{"formula": "BaMg2O3", "sg": "Immm", "case": "pressurized to 8 GPa", "xc": "r²SCAN", "d_max from Mg to its first coordination shell [Å]": 2.066, "(V − V_0)/V_0 [%]": -5.851}
{"formula": "As3HgMgPSn2", "sg": "P1", "xc": "r²SCAN", "d_max from Mg to its first coordination shell [Å]": 2.621}